- monoclinic ZrO2(-111) hydroxylated to 4.5 bridged OH groups/nm², C atom (bonded to 2 H and 2 C) of intact adsorbed (3-aminopropyl)triethoxysilane, coverage 0.75 per nm²: r2SCAN+rVV10 (remark: a bond of the surface opens) d_min(C–H) 1.09 Å, longest C–H bond length 1.10 Å, shortest C-C bond distance 1.52 Å, upper end of the C–C bond-length range 1.53 Å, height along the surface normal, measured from the adsorbate-free slab's topmost heavy atom 3.3 Å
- metathesis reaction TiHBr3 + SiH4 → TiH2Br2 + SiH3Br in the gas phase: CCSD(T)//ωB97X-D3(BJ) (remark: not checked against measurements) heat of reaction ΔH at 298 K 124.6 kJ/mol
- Si, substitutional zinc paired with substitutional selenium, charge +1, spin 1/2, about Cs symmetry, nucleus: Zn with 3 Si at 2.33 to 2.40 Å and 1 Se at 2.62 Å, part of the defect, 2.4 Å from the atom with the most spin: HSE06 (remark: probably depends on the cell's size) spin density integrated over the atom's Voronoi cell 0.116 electrons, s-orbital spin population in the atom's PAW sphere -0.003 electrons, PAW-sphere p spin population of the atom 0.059 electrons, atomic d spin population ρd (PAW sphere) 0.008 electrons
- OH adsorbed on the θ-phase CuAl2 (101) surface, Al/Cu-terminated, 1.41 nm² cell: rev-vdW-DF2 (remark: the surface itself rearranges; lies above a mixture of thinner and denser layers in rev-vdW-DF2) surface work function at 2.1 adsorbates/nm² 4.02 eV, layer-averaged Bader charge of the adsorbates at a surface density of 2.1 nm⁻² -0.91 e, surface work function at 4.3 adsorbates/nm² 3.90 eV, layer-averaged Bader charge of the adsorbates at a surface density of 4.3 nm⁻² -0.92 e, surface work function at 6.4 adsorbates/nm² 3.61 eV, layer-averaged Bader charge of the adsorbates at a surface density of 6.4 nm⁻² -0.91 e
- amorphous InGaZnO_x (In/Ga/Zn molar ratio 2/3/1), O atom (bonded to 1 In and 2 Ga at 1.85 to 2.10 Å), defect-free, quenched sample 8: LAK on r2SCAN geometries (remark: such values missed their lab check; a learned potential made the glass) nuclear quadrupole coupling constant C_Q of ¹⁷O 4.58 MHz
- the reaction CoH(PF3)2* → CoH(PF3)* + PF3* on Co/Si-terminated CoSi2(110): RPBE//rev-vdW-DF2 (remark: this method puts whole depositions too far uphill) ΔE_rxn (species adsorbed separately) -0.82 eV
- tetragonal HfSiO4 (space group I41/amd), phosphorus-on-silicon substitution paired with a fluorine-on-oxygen substitution, charge -1, spin 1/2, about C1 symmetry, nucleus: O with 1 Si at 1.66 Å and 2 Hf at 2.11 to 2.12 Å, 2.71 Å from the atom with the most spin: r2SCAN on HSE06 geometries (remark: this charge is never the stable one) ¹⁷O CQ -2.28 MHz, spin density integrated over the atom's Voronoi cell 0.011 electrons
- gaseous Si(GeH3)(OMe)3, name: (germyl)trimethoxysilane: binary-encounter-Bethe (BEB) theory on G0W0 levels//ωB97X-D3(BJ) (remark: not checked against measurements) electron impact energy at maximum σ_ion 76 eV
- hydroxylated wurtzite ZnO(0001), with 5.6 bridging OH per nm², ordered monolayer of the aminosilane C8H21NSi (O-H* + R-SiMe2(NMe2) → O-SiMe2R* + HNMe2, R = butyl), 2.22 molecules per nm², 2 per cell: rev-vdW-DF2 (remark: the polar slab has an unscreened field) number of gauche defects in the tails 0 per cell, mean number of adsorbate–substrate bonds 1 per molecule, average adsorbate–substrate bond length d(Si–O) 1.65 Å
- gallium zinc oxide (amorphous, 1 Ga per 1 Zn), H atom (neighbours Zn at 1.68 Å (which has 3 O), Zn at 1.72 Å (3 O); nearest O at 2.60 and 2.82 Å) at an O vacancy holding one H (charge 0; as H on metal; the missing O was bonded to 1 Ga and 3 Zn; nearest metals Zn at 1.9 Å, Zn at 2.1 Å, Ga at 2.1 Å, Zn at 3.0 Å and Ga at 3.3 Å): HSE06 on r2SCAN geometries (remark: not checked against measurements; a learned potential made the glass; the structure isn't a minimum in HSE06; it may ionize in a larger cell; this form is never the stable one in HSE06) isotropic part of the ¹H hyperfine tensor 11.4 MHz, ¹H A-tensor principal value (smallest by absolute value) 9.9 MHz, middle eigenvalue of the ¹H hyperfine matrix (ordered by magnitude) 10.0 MHz, A_max(¹H) (hyperfine principal value of largest magnitude) 14.4 MHz
- gaseous Cl2, name: chlorine: binary-encounter-Bethe (BEB) theory on G0W0 levels//ωB97X-D3(BJ) (remark: not checked against measurements) electron impact energy at maximum σ_ion 70 eV
- interstitial H near the Al2O3/In0.5Ga0.5As(110) interface, 0.2 Å into the amorphous Al2O3 from interface 2, the lower (110) face of In0.5Ga0.5As against Al2O3, bonded to 1 As at charge +1, bonded to 1 Al + 1 Ga at charge -1: TASK (remark: one site in one model; a metastable level in HSE06; includes a wider rearrangement of the stack; the H stays a proton, with its electrons on the stack's own atoms; the same calculation in HSE06 missed its lab check) defect transition level (0/-1) above EV of In0.5Ga0.5As 0.06 eV
- gaseous BMe(NMe3), name: methyl(trimethylamine)boron: G0W0@ωB97X-D3(BJ)//ωB97X-D3(BJ) (remark: not checked against measurements) electron binding energy of occupied level 10, numbered downward from the highest with degenerate levels taken together 21.0 eV, electron binding energy of occupied level 11, numbered downward from the highest with degenerate levels taken together 22.0 eV, electron binding energy of occupied level 12, numbered downward from the highest with degenerate levels taken together 23.9 eV, electron binding energy of occupied level 13, numbered downward from the highest with degenerate levels taken together 30.1 eV
- Zn substituting for one Ru atom in the top layer of the Al/Ru-terminated RuAl(110) surface: r2SCAN+rVV10 on rescaled rev-vdW-DF2 geometries (remark: the same calculation in rev-vdW-DF2 missed its lab check on pure metals; the slab may have a lower magnetic state) reaction energy ΔE for host + Zn(s) → Zn-substituted host + Ru(s) -0.66 eV, impurity segregation energy, E(this site) − E(same site type 4.2 Å deep) -1.12 eV
- the aqueous conversion of [Zn(H2PO4)3(H2O)3]⁻ (octahedral, singlet, ligand bound by 2 phosphoryl O and 1 phosphoryl OH, protonated at coordinated phosphoryl O and phosphoryl O ×5) to [Zn(H2PO4)3(H2O)]⁻ (tetrahedral, singlet, ligand bound by 3 phosphoryl O, protonated at phosphoryl O ×6), balanced by liquid water; ligand, in any protonation state: phosphate: PBE0-D3(BJ)/SMD//B3LYP-D4 with no outer waters (remark: not checked against measurements) standard ΔG at 25 °C -18.6 kJ/mol
- gaseous NiMe2(tmeda), name: dimethyl(tetramethylethylenediamine)nickel: ωB97X-D3(BJ) zero-point vibrational energy (ZPVE) 8.210 eV
- short-circuited Ru(0001)/HfO2(111)/Ru(0001) capacitor with a polar Pca2_1 film, 6 cation planes thick, hcp Ru strained to fit the film, abrupt single-domain model, polarization counted from cubic fluorite, with 1 O removed for each outermost cation at its top interface, at the top electrode: PBEsol on r2SCAN+rVV10 geometries (remark: the same calculation in r2SCAN+rVV10 missed its lab check; includes any change in the interface's bonding) electron barrier change ΔΦn upon polarization switching (away from the electrode minus toward it) 0.23 eV
- 3C-SiC (space group F-43m), Cu on Si's site, net spin 3 μB at charge 0 and 2 μB at charge -1: r²SCAN (remark: the spin is unsure; such values missed their lab check) lattice relaxation energy in charge state 0, starting from the relaxed structure of charge state -1 0.24 eV, Huang–Rhys factor for lattice relaxation after the charge-state change -1 → 0, evaluated in charge state 0 4.0, energy of the effective phonon mode at charge 0, 1D configuration coordinate for the 0/-1 transition 46 meV, lattice relaxation energy in charge state -1, starting from the relaxed structure of charge state 0 0.24 eV, Huang–Rhys factor for lattice relaxation after the charge-state change 0 → -1, evaluated in charge state -1 4.0, energy of the effective phonon mode at charge -1, 1D configuration coordinate for the 0/-1 transition 48 meV
- La/Ta co-doped tetragonal ZrO2 (P42/nmc) with 6.25% La and 6.25% Ta on the cation sites, clamped to the polar phase's (001) plane at +2% biaxial strain, in its own lowest orientation, one quasi-random Zr28La2Ta2O64 cell: HSE06 on r2SCAN+rVV10 geometries (remark: not checked against measurements; the tetragonal cell is distorted, and is tetragonal only on average) highest occupied level relative to that of the polar Pca2_1 film, aligned at the anions -0.07 eV, CBM relative to the polar Pca21 film's CBM, anion-aligned 0.20 eV
- Nb4N3 (space group I4/mmm), Zr migration by the vacancy mechanism, on Nb's site, paired with a vacancy of Nb: optB86b-vdW on r2SCAN geometries (remark: not checked against measurements) Eb(solute–vacancy), with Eb > 0 for attraction 0.05 eV
- β-Ga2O3 (space group C2/m), cobalt-on-gallium substitution, on the Ga site with 6 O neighbours at a mean 2.00 Å, net spin 1 μB at charge +1 and 0 μB at charge 0: r²SCAN (remark: the spin is unsure; a lower electronic state was found; the host also self-traps holes; such energies were too low in their lab check) vertical absorption energy for exciting a valence band electron to the defect at charge +1 1.28 eV
- clean GaN(10-10), reaction NH2N(CH3)2(g) → NH2* + N(CH3)2* (dissociative adsorption; NH2 goes to the N atom and N(CH3)2 to the Ga atom) at two bonded surface atoms (bare Ga and bare N), 1.32 nm² cell: r2SCAN+rVV10 zero-point vibrational energy (ZPVE) correction to the adsorption energy of the reactant before it reacts 0.11 eV, zero-point energy correction to the reaction energy from the separated reactants to the product 0.02 eV
- Os (space group P63/mmc), Ti migration by the vacancy mechanism, on Os's site, paired with a vacancy of Os: RPBE on r2SCAN geometries (remark: not checked against measurements) activation energy for migration within the (001) plane 2.96 eV, upper-bound activation energy for migration in three dimensions 3.06 eV, maximum saddle-point energy of the dopant-moving jumps, with the lowest dopant–vacancy pair as zero 1.42 eV, Eb(solute–vacancy), with Eb > 0 for attraction 0.08 eV
- O interstitial near the interfaces of Hf0.5Zr0.5O2 on SiO2 on Si(001), 0.6 Å into the Si from interface 1, the upper (001) face of Si against SiO2, bonded to 2 Si at charge 0, bonded to 2 Si at charge -2, Fermi level at the VBM of Si, against O2 molecules: HISS (remark: one site in one model; the defect moves or rebonds away from this site; not converged with the cell's size; not checked against measurements) E_f (q = 0) -4.80 eV
- a single Al adatom at a close-packed step of Rh(100): PBEsol relative energy of the lower-edge step site (terrace = 0) -0.427 eV
- gallium zinc oxide (amorphous, 1 Ga per 5 Zn), O atom (of a hydroxyl; neighbours Zn at 1.98 Å (which has 4 O), Zn at 2.02 Å (4 O), Zn at 2.03 Å (4 O); H at 1.008 Å; 1.01 Å from the defect) at interstitial H (charge +1; as a hydroxyl; nearest metals Zn at 2.4 Å, Zn at 2.5 Å, Zn at 2.5 Å, Zn at 2.6 Å and Zn at 2.6 Å), 1 eV broadening, energy scale calibrated to ZnO's measured peak: LAK with a full core hole on r2SCAN geometries (remark: not checked against measurements; a learned potential made the glass) O K-edge XAS peak cross-section (1st of 2 peaks) 0.91 Mb, O K-edge XANES peak height (absolute cross section, 2nd of 2 peaks) 1.65 Mb
- ZrSiO4 (space group I41/amd), interstitial Zn: r²SCAN (remark: the spin is unsure; a lower state may be missing) unpaired-spin count for q = +2 0.0, unpaired-spin count for q = +1 1, unpaired-spin count for q = 0 0.0, local magnetic moment on the Zn atom in charge state +1, within its PAW sphere 0.13 μ_B
- vitreous Si2N2O, reaction Si-O + CH3OH → Si-OCH3 + H-O of one molecule with one Si-O bond, at one 1.64 Å bond picked as typical, with the attacked Si bonded to 1 O and 3 N, and the leaving O to 2 Si at an angle of 114° to the bond, with the molecule beside it, before it reacts: r2SCAN+rVV10 (remark: a learned potential made the glass; other bonds change too) Si···O separation of the attacked centre and the leaving atom 1.62 Å, Si(attacked)–O(molecule) distance 3.08 Å, internuclear distance r from the transferred H to the O of the attacking molecule 1.00 Å, internuclear distance r from the migrating H to the leaving-group O 2.96 Å
- thermal Co ALD on Co(0001) using Co(Me-amd)2 followed by NH3, doses: 10 Pa for 2 s then 100 Pa for 10 s, with 5 s purges, Me-amd: N,N'-dimethylacetamidinate: a mean-field microkinetic model on optB88-vdW//rev-vdW-DF2 (worse than guessing on published processes) (remark: this model missed its lab check; the model has no sink for the precursor's carbon, so any that stays limits growth; saturation is unsure, as dense layers rebuild the surface; self-limited growth, with solid C favoured) net Co gain per ALD cycle at a substrate temperature of 300 °C 1.0 atoms/nm², net Co gain per ALD cycle at a substrate temperature of 400 °C 3.7 atoms/nm²
- interstitial H near the Si3N4/GaN(1-100) interface, 3.4 Å into the amorphous Si3N4 from interface 2, bonded to 1 N at charge +1, bonded to 1 Si at charge -1: HSE06 (remark: one site in one model; the H stays a proton, with its electrons on the stack's own atoms) spin-only total magnetic moment of the supercell, charge state 0 1 μ_B, shortest interatomic distance from the H atom to a bonded neighbour, N, charge state 0 1.041 Å, q_IAO(H), charge state 0 0.23 e, largest Hirshfeld atomic magnetic moment, on Si, in charge state 0 0.46 μ_B
- Se substituted for the threefold N of a dangling bond backed by two Si and one Ga, near the interface of Si3N4 with the polar faces of Al0.25Ga0.75N, 1.4 Å into the amorphous Si3N4 from interface 1, the metal face, (0001), of Al0.25Ga0.75N against Si3N4: HISS (remark: one site in one model; not checked against measurements) passivation reaction energy (negative if exothermic) exchanging atoms with trigonal Se and N2 molecules (Fermi level at mid-gap of Al0.25Ga0.75N) -0.44 eV
- aqueous Si-O scission with H3PO4 as the etching species (Si(OH)3-OSiH3 cluster for SiO2), 4 further explicit waters, etchant at 1 mol/L, associative path: ωB97M-V/SMD//B3LYP-D4 (remark: this method missed its lab check) electronic energy ΔE of the prereaction complex referenced to the free reactants -43.3 kJ/mol, E_elec rel. to isolated reactants (TS1, Si-O formation/H transfer) -16.6 kJ/mol, electronic energy change on forming the intermediate adduct from the isolated reactants -24.3 kJ/mol, electronic energy ΔEel of the second TS (H transfer with rupture of the Si–O bond) referenced to the infinitely separated reactants 3.2 kJ/mol, electronic energy ΔE of the product complex referenced to the free reactants -37.5 kJ/mol